Computed values

compound, case, theory, remark, result
AlMe3 adsorbed on amorphous Si3N4 with 4.3 F and 4.3 NH per nm², "coverage 0.86 per nm², intact", r2SCAN+rVV10, "one small patch, and a learned potential made the glass; the surface is metastable, as it has a lower form", shortest bond from adsorbate Al to surface N 2.09 Å; largest change in Al-C bond length on adsorption 0.029 Å
"AlMe2Cl adsorbed on TiN(111), with a full layer of NH in the places of the next N", "molecular adsorption, coverage 1.08 nm⁻²", rev-vdW-DF2, an idealized termination; a bond of the surface opens, shortest bond from adsorbate Al to surface N 1.94 Å
"AlMe3 adsorbed on GaN(10-10), with one NH2 on each top Ga and one H on each top N", "molecular adsorption, coverage 1.01 nm⁻²", r2SCAN+rVV10, -, shortest bond from adsorbate Al to surface N 2.02 Å; largest change in Al-C bond length on adsorption 0.045 Å